YBiO₂I₂ in No. 99 by r2SCAN + SOC => SOC-induced valence-band spin splitting 15 meV, linear-in-k valence-band spin-splitting parameter 0.45 eV Å, spin-orbit-induced spin splitting in the conduction band 19 meV, conduction-band spin-splitting coefficient α 0.58 eV Å